Simulation summary

Within r2SCANh, Sc2Se2S (space group C2/m) is found to have a calculated electronic band gap of 1.57 eV.

Within HSE06, GdSb17As6S36 (space group P1) is found to have a calculated electronic band gap of 2.10 eV.

Within HSE06, BaSrMg2Ta2N6 (space group Amm2) is found to have a calculated electronic band gap of 2.67 eV.

Within r2SCANh, Sr4PdSe3 (space group R-3m) is found to have a calculated electronic band gap of 1.51 eV.

Ta2O5 (space group Cmmm) was studied in r2SCAN+rVV10, where its calculated electronic band gap equals 3.03 eV. As measured, Ta2O5 (phase not stated) has a band gap of 4.2 eV (300 K).

LiBiO2(OH)2 (space group C2/m) was studied in HSE06, where its calculated electronic band gap equals 2.80 eV.

AcFe3 (space group P21/m) was studied in r2SCAN, where its calculated electronic band gap equals 0.00 eV.

Within HSE06, NaTaWO6 (space group Cc) is found to have a calculated electronic band gap of 3.67 eV.

zircon-type GdVO4 was studied in HSE06, where its calculated electronic band gap equals 4.62 eV.

Within HSE06, BaY2O4 (space group Pnma) is found to have a calculated electronic band gap of 4.84 eV.

Within r2SCAN, La3Ag4Zn2As6 (space group P31m) is found to have a calculated electronic band gap of 0.00 eV.

La3Sb2N (space group Pnma) was studied in HSE06, where its calculated electronic band gap equals 0.18 eV.

Nd3AsSe3 (space group P213) was studied in HSE06 (remark: 4f levels left out), where its calculated electronic band gap equals 1.48 eV.

HgCd2Te3 (space group Cc) was studied in HSE06, where its calculated electronic band gap equals 1.01 eV.

ZnGeP2 (space group Pna2_1) was studied in HSE06, where its calculated electronic band gap equals 1.72 eV. When ZnGeP2 (I-42d) is measured, the band gap is 2.2 eV.

Within HSE06, CuHgBe2GaTe5 (space group P2_1) is found to have a calculated electronic band gap of 1.56 eV.

Within HSE06, GeSbTe2I (space group P321) is found to have a calculated electronic band gap of 1.03 eV.

Sc4Nb4F27 (space group P-1) was studied in r2SCAN, where its calculated electronic band gap equals 0.43 eV.

Within GW (G0W0@r2SCAN), Be2TiN2 (space group P6_3/mmc) is found to have a calculated electronic band gap of 1.20 eV.

Ba4Sr5B6N12 (space group P-43m) was studied in DD-r2SCANH with spin-orbit coupling, where its calculated electronic band gap equals 3.99 eV.

Within HSE06, RbMgBO3 (space group P2_1/c) is found to have a calculated electronic band gap of 5.84 eV.

Within r2SCAN, VRh4Zn4Ga (space group Amm2) is found to have a calculated electronic band gap of 0.00 eV.

CsCuS4 (space group P2_12_12_1) was studied in HSE06, where its calculated electronic band gap equals 2.94 eV.

La6TeI10 (space group P-1) was studied in r2SCAN+rVV10, where its calculated electronic band gap equals 0.28 eV.

Within G0W0 with spin-orbit coupling, ZnTa2O6 (space group Pbcn) is found to have a calculated electronic band gap of 5.21 eV. Measurements on ZnTa2O6 (Pbcn) find a band gap of 4.36 eV.

CuNb2O6 (space group P2_1/c) was studied in HSE06, where its calculated electronic band gap equals 3.72 eV. As measured, CuNb2O6 (phase not stated) has a band gap of 1.9 eV (powder, p-type, solution combustion synthesis, calcined at 600 C).

Within r2SCAN, Ag3Cr4S8 (space group R3m) is found to have a calculated electronic band gap of 0.00 eV.

Within PBEsol, In2Ta3HSe6 (space group P63/mcm) is found to have a calculated electronic band gap of 0.00 eV.

Within HSE06, Ca7H12Cl2 (space group P-6) is found to have a calculated electronic band gap of 4.83 eV.

Within HSE06, CsPaS3 (space group Pm-3m) is found to have a calculated electronic band gap of 2.09 eV.

RuOsS4 (space group P21/c) was studied in HSE06, where its calculated electronic band gap equals 0.85 eV.

Within HSE06, Ba6La2Al3IrO15 (space group Cmc2_1) is found to have a calculated electronic band gap of 4.12 eV.